Computed values

1. gas-phase formation of W(CH₃)₅Br and CH₄ from W(CH₃)₆ and HBr by protonolysis: ωB97X-D3(BJ) reacting W-C bond length in reactant 1 2.13 Å, W-C Mayer BO (reacting bond, reactant 1) 1.09, Hirshfeld charge q_W in reactant 1 0.64 e, length of the reacting H–Br bond in the second reactant 1.42 Å, MBO of the reacting H–Br bond in reactant 2 0.99